When AuHfPd (I4mm) is calculated with DFT (r2SCAN), the ρ is 15.21 g/cc, the average nearest-neighbor distance is 2.825 angstrom, the lattice parameter along the a axis is 3.487 angstrom, the length of lattice vector c is 8.651 angstrom and the average Au-site bond length (10 nearest neighbors) is 2.869 angstrom. We ran DFT (PBEsol) on TiSiO4 (titanium orthosilicate) (Pmmm) and found that its ρ is 4.220 g/cc, its average nearest-neighbor distance is 1.836 angstrom, its lattice parameter along the a axis is 2.797 angstrom, its b is 6.261 angstrom, its length of lattice vector c is 6.289 angstrom and its average Ti-site bond length (6 nearest neighbors) is 1.915 angstrom. We ran DFT (r2SCAN) on HfN2Ru2Ti (Pm) and found that its ρ is 10.18 g/cc, its average nearest-neighbor distance is 2.077 angstrom, its lattice parameter along the a axis is 4.877 angstrom, its b is 3.071 angstrom, its length of lattice vector c is 4.980 angstrom and its lattice angle β of the conventional cell is 93.00 degrees. When Bi2LiO6Sc (R3) is calculated with DFT (PBEsol), the ρ is 7.013 g/cc, the average nearest-neighbor distance is 2.096 angstrom, the lattice parameter along the a axis is 5.518 angstrom, the length of lattice vector c is 15.24 angstrom and the average Li-site bond length (6 nearest neighbors) is 2.349 angstrom.